Simulation summary

AlLaSeS (Pm); MACE-MPA-0 (machine-learned potential); volume: 24.2 Å³/atom